Calculated properties

Calculations on a Cu interstitial defect (Cuᵢ) in Sc₂Te₂Se (Fddd) with r²SCAN+rVV10 yield a change in the cell's net magnetic moment due to a single copper interstitial of 0.00 μB.
With r²SCAN+rVV10, we obtain for a Cu interstitial defect (Cuᵢ) in Mg₅Sc₁₀Zr₂Te₂₁Se₃ (P3m1) a change in the cell's net magnetic moment due to a single copper interstitial of 0.47 μB.
With r²SCAN+rVV10, we obtain for a Cu interstitial defect (Cuᵢ) in Rb₂Li₂HfTe₄ (C222) a change in the cell's net magnetic moment due to a single copper interstitial of 0.00 μB.
With r²SCAN, we obtain for a Cu interstitial defect (Cuᵢ) in Li₂BiNbO₆ (R3) a change in the cell's net magnetic moment due to a single copper interstitial of 1 μB.